Cu2TeCl6 (R-3), sheet, 2 layers by mBEEF => CBM depth below vacuum 4.40 eV
cubic potassium cesium antimonide (110) surface, film thickness 9.1 Å by HSE06 hybrid DFT => CBM depth below vacuum 2.24 eV [experiment: CsK2Sb (Fm-3m): electron affinity 1.1 eV]
Al4AsGaP4 (100) surface (Imm2, No. 44), film thickness 5.8 Å by r2SCAN meta-GGA => CBM depth below vacuum 5.02 eV
Ag2RaS4Sn (010) surface (I222, No. 23), film thickness 3.6 Å by HSE12s => CBM depth below vacuum 3.51 eV
CeO6Ti2 (11-20) surface (P-31m, No. 162), film thickness 10.1 Å by r2SCAN+rVV10 => CBM depth below vacuum 5.42 eV
Al2As4In3Sb (010) surface (Imm2, No. 44), film thickness 4.3 Å by DFT (PBEsol) => CBM depth below vacuum 3.70 eV
InGeS3, Te substituting for S in a sheet, 16.7% Te by DFT (PBEsol) (remark: doubtful) => CBM depth below vacuum 4.63 eV
MnN3SrZr, (110)-oriented film, around 9 Å in thickness, indices relative to the ordered structure's axes, outermost Sr exchanged for Pb by HISS (remark: doubtful) => CBM depth below vacuum 2.47 eV
PbSnTe2, (11-20)-oriented film, ~9 Å thick ({110} of the parent cubic lattice) by N12 => CBM depth below vacuum 3.58 eV
Al4As3GaSb2 (100) surface (I-4m2, No. 119), film thickness 6.2 Å by HISS => CBM depth below vacuum 4.82 eV
PdSe4Sn, neutral Se antisite on the Sn site (Se_Sn) in a sheet, 36-atom supercell by HSE06 hybrid DFT => CBM depth below vacuum 4.95 eV
Pb5SnS6 (P2/m), (110) surface, 7.2 Å film by r2SCAN meta-GGA => CBM depth below vacuum 3.97 eV
F3HMgRb2, (100)-oriented film, approximately 10 Å in thickness, {100}-oriented in the parent tetragonal frame, cesium in place of the outermost rubidium by HSEsol => CBM depth below vacuum 0.69 eV
AuRbS2Se (001) surface (C2/c, No. 15), film thickness 13.7 Å by r2SCAN meta-GGA => CBM depth below vacuum 3.15 eV
hafnium dioxide (100) surface (Pmn2_1, No. 31), film thickness 8.5 Å by DFT (PBEsol) => CBM depth below vacuum 2.26 eV [experiment: HfO2 (phase not stated): electron affinity 2.7 eV]
MgCdTe2 (R3m), (11-20) surface, 9.2 Å film by r2SCAN meta-GGA => CBM depth below vacuum 3.42 eV